Computed values

Within r²SCAN, PtYb2Ge6 [Amm2] is found to have a mean net atomic charge of Yb from Bader analysis of 1.45 e, a mean net atomic charge of Pt from Bader analysis of -1.29 e and a mean net atomic charge of Ge from Bader analysis of -0.27 e. Within r2SCAN+rVV10, Y4GeBi2Se [P2/m] is found to have a mean net atomic charge of Y from Bader analysis of 1.72 e, a mean net atomic charge of Ge from Bader analysis of -2.07 e, a mean net atomic charge of Bi from Bader analysis of -1.65 e and a mean net atomic charge of Se from Bader analysis of -1.51 e. Sn3Nb2Ti4C3 [C2/c] was studied in r²SCAN, where its mean net atomic charge of Ti from Bader analysis equals 1.48 e, its mean net atomic charge of Nb from Bader analysis equals 1.27 e, its mean net atomic charge of Sn from Bader analysis equals -0.81 e and its mean net atomic charge of C from Bader analysis equals -2.01 e. Cu2Pd6V [C2/m] was studied in r²SCAN, where its mean net atomic charge of V from Bader analysis equals 1.30 e, its mean net atomic charge of Pd from Bader analysis equals -0.27 e and its mean net atomic charge of Cu from Bader analysis equals 0.16 e. Within r2SCAN+U, MnZnNa2O4 [P2/m] is found to have a mean net atomic charge of Na from Bader analysis of 0.86 e, a mean net atomic charge of Zn from Bader analysis of 1.32 e, a mean net atomic charge of Mn from Bader analysis of 1.97 e and a mean net atomic charge of O from Bader analysis of -1.25 e. Within r2SCAN+rVV10, PuCuRbTeSe2 [P21/m] is found to have a mean net atomic charge of Rb from Bader analysis of 0.80 e, a mean net atomic charge of Cu from Bader analysis of 0.25 e, a mean net atomic charge of Pu from Bader analysis of 1.75 e, a mean net atomic charge of Te from Bader analysis of -0.63 e and a mean net atomic charge of Se from Bader analysis of -1.09 e. Within r2SCAN+rVV10, Ba5Sb3H [I4/mcm] is found to have a mean net atomic charge of Ba from Bader analysis of 1.27 e, a mean net atomic charge of Sb from Bader analysis of -1.87 e and a mean net atomic charge of H from Bader analysis of -0.76 e. Within r2SCAN+rVV10, S2BrCl [P1] is found to have a mean net atomic charge of S from Bader analysis of 0.20 e, a mean net atomic charge of Br from Bader analysis of -0.14 e and a mean net atomic charge of Cl from Bader analysis of -0.27 e. CrTlO4Br [C2/m] was studied in r²SCAN, where its mean net atomic charge of Tl from Bader analysis equals 1.61 e, its mean net atomic charge of Cr from Bader analysis equals 2.22 e, its mean net atomic charge of Br from Bader analysis equals -0.31 e and its mean net atomic charge of O from Bader analysis equals -0.88 e. PuRbGeS4 [P-1] was studied in r2SCAN+rVV10, where its mean net atomic charge of Rb from Bader analysis equals 0.84 e, its mean net atomic charge of Pu from Bader analysis equals 1.87 e, its mean net atomic charge of Ge from Bader analysis equals 1.40 e and its mean net atomic charge of S from Bader analysis equals -1.03 e. Within r2SCAN+rVV10, C15H12BrNO [P21] is found to have a mean net atomic charge of C from Bader analysis of 0.07 e, a mean net atomic charge of H from Bader analysis of 0.13 e, a mean net atomic charge of O from Bader analysis of -1.22 e, a mean net atomic charge of N from Bader analysis of -1.31 e and a mean net atomic charge of Br from Bader analysis of -0.11 e. Within r²SCAN, InAg2NaF8 [I422] is found to have a mean net atomic charge of Na from Bader analysis of 0.91 e, a mean net atomic charge of Ag from Bader analysis of 1.28 e, a mean net atomic charge of In from Bader analysis of 2.23 e and a mean net atomic charge of F from Bader analysis of -0.71 e. ScZrCu2 [P4/mmm] was studied in r²SCAN, where its mean net atomic charge of Sc from Bader analysis equals 1.49 e, its mean net atomic charge of Zr from Bader analysis equals 1.25 e and its mean net atomic charge of Cu from Bader analysis equals -1.37 e. PdIrSi2 [Pmc21] was studied in r²SCAN, where its mean net atomic charge of Ir from Bader analysis equals -1.38 e, its mean net atomic charge of Pd from Bader analysis equals -0.63 e and its mean net atomic charge of Si from Bader analysis equals 1.01 e. Within r²SCAN, Pd8CuSi2 [Immm] is found to have a mean net atomic charge of Pd from Bader analysis of -0.23 e, a mean net atomic charge of Cu from Bader analysis of 0.26 e and a mean net atomic charge of Si from Bader analysis of 0.79 e. Within r2SCAN+rVV10, C13H13O5PW [P-1] is found to have a mean net atomic charge of W from Bader analysis of 1.54 e, a mean net atomic charge of H from Bader analysis of 0.03 e, a mean net atomic charge of C from Bader analysis of 0.21 e, a mean net atomic charge of P from Bader analysis of 1.34 e and a mean net atomic charge of O from Bader analysis of -1.20 e. Within r2SCAN+U+rVV10, BaMnBr5 [C2/c] is found to have a mean net atomic charge of Ba from Bader analysis of 1.62 e, a mean net atomic charge of Mn from Bader analysis of 1.41 e and a mean net atomic charge of Br from Bader analysis of -0.60 e. Within r²SCAN, Ga2Zn15La2 [R-3m] is found to have a mean net atomic charge of La from Bader analysis of 1.38 e, a mean net atomic charge of Zn from Bader analysis of -0.15 e and a mean net atomic charge of Ga from Bader analysis of -0.22 e. Within r²SCAN, VPu3Li3S8 [R-3m] is found to have a mean net atomic charge of Li from Bader analysis of 0.91 e, a mean net atomic charge of Pu from Bader analysis of 1.86 e, a mean net atomic charge of V from Bader analysis of 1.57 e and a mean net atomic charge of S from Bader analysis of -1.23 e. Within r2SCAN+U, Pd3CuK2F12 [C2/m] is found to have a mean net atomic charge of K from Bader analysis of 0.93 e, a mean net atomic charge of Cu from Bader analysis of 1.43 e, a mean net atomic charge of Pd from Bader analysis of 1.52 e and a mean net atomic charge of F from Bader analysis of -0.65 e. Within r²SCAN, PtPr [Cmcm] is found to have a mean net atomic charge of Pr from Bader analysis of 1.56 e and a mean net atomic charge of Pt from Bader analysis of -1.56 e. Within r²SCAN, AlBa3N3 [P21/c] is found to have a mean net atomic charge of Ba from Bader analysis of 1.28 e, a mean net atomic charge of Al from Bader analysis of 2.41 e and a mean net atomic charge of N from Bader analysis of -2.09 e. SrPd4Te2 [P42/mnm] was studied in r²SCAN, where its mean net atomic charge of Sr from Bader analysis equals 1.42 e, its mean net atomic charge of Pd from Bader analysis equals -0.22 e and its mean net atomic charge of Te from Bader analysis equals -0.27 e. Within r²SCAN, Ga6MgLa [Pmm2] is found to have a mean net atomic charge of La from Bader analysis of 1.38 e, a mean net atomic charge of Mg from Bader analysis of 1.56 e and a mean net atomic charge of Ga from Bader analysis of -0.49 e. Within r²SCAN, PbFe13Pr6 [I4/mcm] is found to have a mean net atomic charge of Pr from Bader analysis of 1.06 e, a mean net atomic charge of Fe from Bader analysis of -0.33 e and a mean net atomic charge of Pb from Bader analysis of -2.03 e. Within r²SCAN, SnCuAgSe4 [Imma] is found to have a mean net atomic charge of Ag from Bader analysis of 0.34 e, a mean net atomic charge of Cu from Bader analysis of 0.61 e, a mean net atomic charge of Sn from Bader analysis of 1.35 e and a mean net atomic charge of Se from Bader analysis of -0.57 e. Within r²SCAN, LaMg3Zn2 [C2/m] is found to have a mean net atomic charge of La from Bader analysis of 1.36 e, a mean net atomic charge of Mg from Bader analysis of 1.15 e and a mean net atomic charge of Zn from Bader analysis of -2.40 e. Within r2SCAN+rVV10, Pd2Ba3P3 [Cmcm] is found to have a mean net atomic charge of Ba from Bader analysis of 1.27 e, a mean net atomic charge of Pd from Bader analysis of -0.48 e and a mean net atomic charge of P from Bader analysis of -0.95 e. Within r2SCAN+rVV10, C5H9CuNO5 [P-1] is found to have a mean net atomic charge of N from Bader analysis of -1.30 e, a mean net atomic charge of H from Bader analysis of 0.07 e, a mean net atomic charge of Cu from Bader analysis of 1.21 e, a mean net atomic charge of C from Bader analysis of 1.10 e and a mean net atomic charge of O from Bader analysis of -1.22 e. Within r²SCAN, Li3AmP2 [P-3m1] is found to have a mean net atomic charge of Li from Bader analysis of 0.85 e, a mean net atomic charge of Am from Bader analysis of 1.44 e and a mean net atomic charge of P from Bader analysis of -2.00 e. Rb2TeO3 [C2/m] was studied in r²SCAN, where its mean net atomic charge of Rb from Bader analysis equals 0.87 e, its mean net atomic charge of Te from Bader analysis equals 2.11 e and its mean net atomic charge of O from Bader analysis equals -1.28 e. TaTiSi2As2 [P4mm] was studied in r²SCAN, where its mean net atomic charge of Ti from Bader analysis equals 1.39 e, its mean net atomic charge of Ta from Bader analysis equals 1.28 e, its mean net atomic charge of Si from Bader analysis equals -0.49 e and its mean net atomic charge of As from Bader analysis equals -0.85 e.